Simulation summary

Si(001)/SiO2 interface (model A, +1.5% strain) with C hopping along the O–Si⁴⁺–O segment around site 30 (Si–O–Si bond angles: 161°, 154°) / PET-MAD (a learned potential) / reaction energy of the hop: -0.396 eV / migration barrier E_m: 1.65 eV